First-principles data

Crystal  Space group  System  Functional  Remark  Result
Ni₂Ag₂In₅Bi  P3m1  -  GGA-PBEsol  -  mean density of states in a window of roughly ±0.2 eV centred on EF 0.472 states/eV per atom; G_VRH 15.49 GPa; polycrystalline Young's modulus (Hill) 43.40 GPa; elastic stiffness coefficient c11 109.5 GPa; elastic stiffness coefficient c12 74.02 GPa; elastic stiffness coefficient c13 57.02 GPa
SrNi₂Ga₂  -  (001) surface slab, roughly 9 angstroms thick, using the ordered phase's crystallographic axes, outermost nickel atoms replaced by gold  r2SCAN meta-GGA  -  mean density of states in a window of roughly ±0.2 eV centred on EF 0.526 states/eV per atom
NbRuNiAl  I4̄m2  (100) face, 4.0 Å thin film  r²SCAN+rVV10  -  mean density of states in a window of roughly ±0.2 eV centred on EF 0.684 states/eV per atom
PdAg₄Sn  -  (100) surface slab, roughly 9 angstroms thick, using the ordered phase's crystallographic axes, outermost silver atoms replaced by gold  DFT-LDA  doubtful  mean density of states in a window of roughly ±0.2 eV centred on EF 0.264 states/eV per atom
BaMg2Ge2  I4/mmm  (100) surface, 4.6 Å film  rVV10  -  mean density of states in a window of roughly ±0.2 eV centred on EF 0.383 states/eV per atom
Hf₂RuSi₂  C2/m  (010) face, 6.0 Å thin film  HISS  -  mean density of states in a window of roughly ±0.2 eV centred on EF 0.482 states/eV per atom
BaIrNiCu  R3m  (112̄0) face, 8.4 Å thin film  optB86b-vdW  -  mean density of states in a window of roughly ±0.2 eV centred on EF 1.108 states/eV per atom
Ta₂MnFe  P4/mmm  (110) face, 4.3 Å thin film  HSE06 hybrid DFT  -  mean density of states in a window of roughly ±0.2 eV centred on EF 0.549 states/eV per atom; spin polarization near the Fermi level -21.90 %; largest atomic spin magnetic moment 3.440 Bohr magnetons
Ca₄Au₅In  P4/mmm  (110) face, 10.1 Å thin film  GGA-PBEsol  doubtful  mean density of states in a window of roughly ±0.2 eV centred on EF 0.643 states/eV per atom
WMo  P4/nmm  (100) surface, 8.9 Å film  GGA-PBEsol  doubtful  mean density of states in a window of roughly ±0.2 eV centred on EF 0.843 states/eV per atom
La2Ni2Ga  C2/c  -  HSEsol  -  mean density of states in a window of roughly ±0.2 eV centred on EF 0.530 states/eV per atom
Sc2InS  R-3m  (11-20) surface, 3.5 Å film  r2SCAN meta-GGA  -  mean density of states in a window of roughly ±0.2 eV centred on EF 0.980 states/eV per atom
CaIn₂Ir₄Sn₄  -  (001) surface slab, roughly 14 angstroms thick, using the ordered phase's crystallographic axes, outermost tin atoms replaced by germanium  r2SCAN meta-GGA  -  mean density of states in a window of roughly ±0.2 eV centred on EF 0.423 states/eV per atom
Ti₆N₅  C2/m  (110) face, 8.5 Å thin film  HSE06 hybrid DFT  -  mean density of states in a window of roughly ±0.2 eV centred on EF 0.383 states/eV per atom
VMo₂  C2/m  (001) face, 17.4 Å thin film  GGA-PBEsol  -  mean density of states in a window of roughly ±0.2 eV centred on EF 0.678 states/eV per atom
barium vanadium trisulfide  -  (110) surface slab, ≈11 Å thick, S → Se substitution at the outermost S sites  SOGGA  -  mean density of states in a window of roughly ±0.2 eV centred on EF 0.649 states/eV per atom; spin polarization near the Fermi level 68.31 %; largest atomic spin magnetic moment 0.696 Bohr magnetons